DFT results

Compound & System & Method & Remark & Segregation energy from a substitutional site in bulk Al3Sc (negative if bound) [eV] \\
\hline
Ta_Al at the Σ5 (210)[001] STGB in L1₂ Al3Sc & solute on the most highly compressed Al site, 1.12 nm² of boundary per solute atom & r2SCAN & not checked against measurements & -0.50 \\